## gaseous Ir(acac)(C4H6), name: (acetylacetonato)(butadiene)iridium
binary-encounter-Bethe (BEB) theory on G0W0 levels//ωB97X-D3(BJ) results
remark: not checked against measurements
total ionization cross section at an incident electron energy of 8 eV: 0.227 Å²
total ionization cross section at an incident electron energy of 10 eV: 1.69 Å²
total ionization cross section at an incident electron energy of 12 eV: 3.63 Å²
total ionization cross section at an incident electron energy of 15 eV: 7.35 Å²
total ionization cross section at an incident electron energy of 20 eV: 14.7 Å²
total ionization cross section at an incident electron energy of 30 eV: 25.2 Å²

## gaseous MoO(acac), name: (acetylacetonato)oxomolybdenum
binary-encounter-Bethe (BEB) theory on G0W0 levels//ωB97X-D3(BJ) results
remark: not checked against measurements; a ground state's spin is unsure
total ionization cross section at an incident electron energy of 8 eV: 0.472 Å²
total ionization cross section at an incident electron energy of 10 eV: 1.28 Å²
total ionization cross section at an incident electron energy of 12 eV: 2.33 Å²
total ionization cross section at an incident electron energy of 15 eV: 4.57 Å²
total ionization cross section at an incident electron energy of 20 eV: 9.33 Å²
total ionization cross section at an incident electron energy of 30 eV: 16.2 Å²

## gaseous Ag(N2), name: (dinitrogen)silver
binary-encounter-Bethe (BEB) theory on G0W0 levels//ωB97X-D3(BJ) results
remark: not checked against measurements
total ionization cross section at an incident electron energy of 8 eV: 0.213 Å²
total ionization cross section at an incident electron energy of 10 eV: 0.712 Å²
total ionization cross section at an incident electron energy of 12 eV: 1.11 Å²
total ionization cross section at an incident electron energy of 15 eV: 2.15 Å²
total ionization cross section at an incident electron energy of 20 eV: 3.86 Å²
total ionization cross section at an incident electron energy of 30 eV: 6.36 Å²

## gaseous Si(NMe2)3, name: tris(dimethylamido)silicon
binary-encounter-Bethe (BEB) theory on G0W0 levels//ωB97X-D3(BJ) results
remark: not checked against measurements
total ionization cross section at an incident electron energy of 8 eV: 0.275 Å²
total ionization cross section at an incident electron energy of 10 eV: 1.24 Å²
total ionization cross section at an incident electron energy of 12 eV: 2.49 Å²
total ionization cross section at an incident electron energy of 15 eV: 5.22 Å²
total ionization cross section at an incident electron energy of 20 eV: 11.7 Å²
total ionization cross section at an incident electron energy of 30 eV: 21.1 Å²

## gaseous Ir(Me-amd)2, name: bis(N,N'-dimethylacetamidinato)iridium
binary-encounter-Bethe (BEB) theory on Hartree-Fock orbitals with an ωB97M-V threshold results
remark: not checked against measurements
total ionization cross section at an incident electron energy of 8 eV: 0.341 Å²
total ionization cross section at an incident electron energy of 10 eV: 1.62 Å²
total ionization cross section at an incident electron energy of 12 eV: 3.28 Å²

## gaseous InH(NH2), name: amidohydridoindium
binary-encounter-Bethe (BEB) theory on G0W0 levels//ωB97X-D3(BJ) results
remark: not checked against measurements
total ionization cross section at an incident electron energy of 8 eV: 0.0283 Å²
total ionization cross section at an incident electron energy of 10 eV: 0.435 Å²
total ionization cross section at an incident electron energy of 12 eV: 1.08 Å²
total ionization cross section at an incident electron energy of 15 eV: 2.14 Å²
total ionization cross section at an incident electron energy of 20 eV: 3.79 Å²
total ionization cross section at an incident electron energy of 30 eV: 5.93 Å²

## gaseous Ni(dmamp), name: (1-dimethylamino-2-methyl-2-propoxo)nickel
binary-encounter-Bethe (BEB) theory on G0W0 levels//ωB97X-D3(BJ) results
remark: not checked against measurements
total ionization cross section at an incident electron energy of 8 eV: 0.208 Å²
total ionization cross section at an incident electron energy of 10 eV: 0.967 Å²
total ionization cross section at an incident electron energy of 12 eV: 1.94 Å²
total ionization cross section at an incident electron energy of 15 eV: 4.40 Å²
total ionization cross section at an incident electron energy of 20 eV: 9.76 Å²
total ionization cross section at an incident electron energy of 30 eV: 17.8 Å²

## gaseous Ta(NtBu)(NMe2), name: (tert-butylimido)(dimethylamido)tantalum
binary-encounter-Bethe (BEB) theory on G0W0 levels//ωB97X-D3(BJ) results
remark: not checked against measurements
total ionization cross section at an incident electron energy of 8 eV: 1.03 Å²
total ionization cross section at an incident electron energy of 10 eV: 2.35 Å²
total ionization cross section at an incident electron energy of 12 eV: 3.95 Å²
total ionization cross section at an incident electron energy of 15 eV: 7.23 Å²
total ionization cross section at an incident electron energy of 20 eV: 13.6 Å²
total ionization cross section at an incident electron energy of 30 eV: 22.2 Å²

## gaseous InMe2(PH3), name: dimethyl(phosphine)indium
binary-encounter-Bethe (BEB) theory on G0W0 levels//ωB97X-D3(BJ) results
remark: not checked against measurements
total ionization cross section at an incident electron energy of 8 eV: 0.474 Å²
total ionization cross section at an incident electron energy of 10 eV: 1.17 Å²
total ionization cross section at an incident electron energy of 12 eV: 2.16 Å²
total ionization cross section at an incident electron energy of 15 eV: 4.18 Å²
total ionization cross section at an incident electron energy of 20 eV: 8.06 Å²
total ionization cross section at an incident electron energy of 30 eV: 13.1 Å²

## gaseous Si(NMe2)4, name: tetrakis(dimethylamino)silane
binary-encounter-Bethe (BEB) theory on G0W0 levels//ωB97X-D3(BJ) results
remark: not checked against measurements
total ionization cross section at an incident electron energy of 8 eV: 0.00203 Å²
total ionization cross section at an incident electron energy of 10 eV: 1.11 Å²
total ionization cross section at an incident electron energy of 12 eV: 2.44 Å²
total ionization cross section at an incident electron energy of 15 eV: 5.89 Å²
total ionization cross section at an incident electron energy of 20 eV: 14.3 Å²
total ionization cross section at an incident electron energy of 30 eV: 26.5 Å²

## gaseous Mo(NtBu)Me, name: (tert-butylimido)(methyl)molybdenum
binary-encounter-Bethe (BEB) theory on G0W0 levels//ωB97X-D3(BJ) results
remark: not checked against measurements
total ionization cross section at an incident electron energy of 8 eV: 0.0759 Å²
total ionization cross section at an incident electron energy of 10 eV: 0.817 Å²
total ionization cross section at an incident electron energy of 12 eV: 2.10 Å²
total ionization cross section at an incident electron energy of 15 eV: 4.93 Å²
total ionization cross section at an incident electron energy of 20 eV: 10.4 Å²
total ionization cross section at an incident electron energy of 30 eV: 17.6 Å²